Computed values

hydroxylated hexagonal La2O3(0001) surface with 10.0 OH/nm², reaction O-Hf(C5H5)(NMe2)2* + H2O → O-Hf(C5H5)(NMe2)(OH)* + HNMe2 (co-reactant's ligand exchange; following O-H* + HfCp(NMe2)3 → O-Hf(C5H5)(NMe2)2* + HNMe2; the grafted Hf is bonded to one O and one OH of the surface), 1.20 nm² cell
functional: rev-vdW-DF2//r2SCAN+rVV10
remark: not checked against measurements
E_ads of the unreacted molecule (negative = bound): -0.72 eV
E_rxn with the gaseous product still adsorbed, relative to the separated reactants: -0.51 eV

the rock-salt TiN(001) / Al-terminated θ-CuAl2(110) junction, listed from the bottom up, matched at 12:5 surface cells, strained by up to 2.2%, each crystal's close-packed rows turned from the last one's by 16°
functional: r2SCAN + Landauer transport
remark: this method missed its lab check on sharp joins of pure metals; an idealized interface; may not be converged; a lower structure may exist
specific resistance (resistance × area): 2.01 fΩ m²
average electron reflection probability R from the lower TiN side: 70.5 %
R̄ for electrons incident from the upper CuAl2: 63.0 %
areal Landauer conductance: 0.3327 ×10¹⁵ S/m²

alpha-Al2O3 (space group R-3c), C on O's site next to Mg on Al's site, charge +1, C1 symmetry, atom: the defect's C, with 2 O, 2 Al and 1 Mg as neighbours
functional: r²SCAN
Einstein wavenumber ν̃_E in the stiffest direction with the remaining atoms held fixed: 801 cm^-1
Einstein wavenumber along the intermediate principal axis (all other atoms fixed): 710 cm^-1
single-atom vibrational frequency in the softest direction with all other atoms frozen: 591 cm^-1

TiN (100), bare, reaction Mo(PhEt)2 → C16H19Mo* + H* (by C-H scission, on the surface's metal atoms; Mo(PhEt)2 = bis(ethylbenzene)molybdenum) at a full inhibitor layer of bis(dimethylamino)dimethylsilane (bound by SiMe2(NMe2)2 → SiC4H12N* + C2H6N*; 1.1 per nm²), less one molecule per cell,, 1.78 nm² cell
functional: optB88-vdW//r2SCAN+rVV10
remark: not checked against measurements; from a constrained structure, not a true saddle
activation barrier from the adsorbed state: 1.00 eV

wurtzite GaN containing 33.3 at.% scandium relative to total cations, (0001) film at +1% biaxial strain, one quasi-random Ga32Sc16N48 cell, uniform polarization reversal through the layered hexagonal structure
functional: HSE06 on r2SCAN+rVV10 geometries
calculated electronic band gap (at the transition state): 3.14 eV

amorphous HfO2 with 6.7 OH per nm², reaction O-H* + HfCl4 → O-HfCl3* + HCl at a full inhibitor layer of 2,2,6,6-tetramethyl-3,5-heptanedione (enol) (bound by Hthd + OH* → C11H19O2* + H2O; 1.7 per nm²), less one molecule per cell,, 1.19 nm² cell, gas at 10 Pa
functional: transition-state theory on rev-vdW-DF2//r2SCAN+rVV10
remark: not checked against measurements; an unconfirmed saddle; one patch of a glass that a learned potential made; with estimated vibrations
Arrhenius activation energy of the surface reaction starting from the adsorbed state at 250 °C: 0.55 eV
log10 of the rate constant from the adsorbed state in s⁻¹ at 250 °C: 7.8
log10 of the probability of reaction per gas-surface collision at 250 °C: 0.0

amorphous InGaZnO4 of low density (4.75 g/cm³), O atom (bonded to 1 In, 1 Ga and 1 Zn; 2.50 Å from the defect) at interstitial H (charge +1; as a hydroxyl; nearest metals Zn at 2.4 Å, In at 2.5 Å, Zn at 2.8 Å, Zn at 2.9 Å and Ga at 3.2 Å)
functional: r²SCAN
remark: not checked against measurements; a learned potential made the glass; includes a lasting rearrangement of the glass; without the cell's charged background, about 0.2 eV higher per unit of positive charge; with the core hole its sign may differ
initial-state O 1s core-level binding energy shift relative to the O average in the defect-free film: 0.03 eV
initial-state O 1s core-level binding energy shift relative to the same atom in the defect-free structure: -0.08 eV

freestanding (111)-oriented cubic Fm-3m ZrO2 thin film with a thickness of 5 cation layers, bare, held to its symmetry
functional: r2SCAN on r2SCAN+rVV10 geometries
remark: not checked against measurements; keeps its phase only while its symmetry is held
specific surface energy (mean of both faces): 1.04 J/m^2
E_rel (reference: bulk monoclinic P21/c): 457.0 meV per cation
unsigned vacuum potential jump ΔV_vac between opposite faces: 0.00 eV